First-principles data

crystal, space group, case, functional, valence band maximum below the vacuum level [eV]
monoclinic YInGaN3, P21, "(1 0 0) slab, 10.6 Å slab", LDA, 6.0
rhombohedral CsAcS2, R3m, "(11-20) slab, 6.6 Å slab", r²SCAN, 3.9